PBEsol ΔSCF on r2SCAN+rVV10 geometries predicts that a surface Al atom (bonded to 9 Al, and to Ga of the adsorbate; level with the adsorbate-free surface's top heavy atom; one of 3 alike) beside the adsorbed product of the step GaMe3 → GaMe2* + Me* on bare Al(111) (coverage 0.91 per nm²) (remark: its lab check passed, but had no case like this; the product may have lower forms) has an Al 2p3/2 binding energy (referenced to the Fermi level, calibrated to one measured line) of 72.67 eV and a XPS chemical shift of Al 2p3/2 from the substrate component of 0.03 eV.

RPBE ΔSCF on r2SCAN+rVV10 geometries gives an Al atom (bonded to 2 C, and to 3 Co of the surface) of intact adsorbed AlEt3 on pristine Co(0001) (1.19 nm⁻² coverage) (remark: its lab check passed, but had no case like this; partly dissociated, with a bond stretched by over 18%; its calibration, in a metal, may not carry over; at best metastable, as a reacted form is lower) an Al 2p3/2 binding energy (referenced to the Fermi level, calibrated to one measured line) of 72.40 eV.

PBEsol ΔSCF on r2SCAN+rVV10 geometries gives a surface Al atom (bonded to 3 N; 2.1 Å below the adsorbate-free surface's top heavy atom) beside intact adsorbed GaMe3 on F-covered AlN(0001) (3 F per 4 topmost Al) (1.00 nm⁻² coverage) (remark: its lab check passed, but had no case like this; the slab has an unscreened polarization field; the slab's own field lowers the top's lines by roughly 0.55 eV against the substrate's; its calibration, in a metal, may not carry over; at best metastable, as a reacted form is lower; a bond of the surface opens) an EB(Al 2p3/2) (adsorbate-free surface E_vac = 0, calibrated to one experimental line) of 80.59 eV.

r2SCAN ΔSCF on r2SCAN+rVV10 geometries predicts that a surface Al atom (bonded to 6 Ni and 3 Al, and to Cl and W of the adsorbate; 0.1 Å above the adsorbate-free surface's top heavy atom) beside intact adsorbed WCl6 on clean (110) surface of NiAl (1.08 nm⁻² coverage) (remark: its lab check passed, but had no case like this; partly dissociated, with a bond stretched by over 18%; may be in another magnetic state; its calibration, in a metal, may not carry over; at best metastable, as a reacted form is lower) has an Al 2p3/2 binding energy (referenced to the Fermi level, calibrated to one measured line) of 72.82 eV.

HSE06 ΔSCF on r2SCAN+rVV10 geometries gives a surface Al atom (bonded to 3 O, and to Cl of the adsorbate; 0.3 Å above the adsorbate-free surface's top heavy atom) beside intact adsorbed SiH3Cl on bare alpha-Al2O3 (0001) (0.73 nm⁻² coverage) (remark: its lab check passed, but had no case like this; partly dissociated, with a bond stretched by over 18%; its calibration, in a metal, may not carry over; at best metastable, as a reacted form is lower; a bond of the surface opens) an EB(Al 2p3/2) (adsorbate-free surface E_vac = 0, calibrated to one experimental line) of 78.33 eV.

r2SCAN ΔSCF on r2SCAN+rVV10 geometries gives an Al atom (in C4H10AlO; bonded to O and C, and to 2 O of the surface) of the adsorbed product of the step O-H* + AlMe2(OiPr) → O-AlMe(OiPr)* + CH4 on hydroxylated hexagonal La2O3(0001) with a surface OH concentration of 10.0 × 10¹⁴ cm⁻² (0.83 nm⁻² coverage) (remark: its lab check passed, but had no case like this; one of several forms of this termination; the surface is metastable, as it has a lower form; its calibration, in a metal, may not carry over; the product may have lower forms; a little less sure, as it converged slowly) an EB(Al 2p3/2) (adsorbate-free surface E_vac = 0, calibrated to one experimental line) of 76.80 eV.

HSE06 ΔSCF on r2SCAN+rVV10 geometries predicts that an Al atom (bonded to 3 Cl, and to O of the surface) of intact adsorbed AlCl3 on low (α) cristobalite SiO2(101) with 4.9 Si-H per nm² (0.61 nm⁻² coverage) (remark: its lab check passed, but had no case like this; its calibration, in a metal, may not carry over) has an EB(Al 2p3/2) (adsorbate-free surface E_vac = 0, calibrated to one experimental line) of 80.62 eV.